{"formula": "Mn2Co4GeSb", "sg": "P4/mmm", "xc": "WC", "remark": "doubtful: the smearing may have much effect on the result", "magnetization M [Bohr magnetons per atom]": 1.37}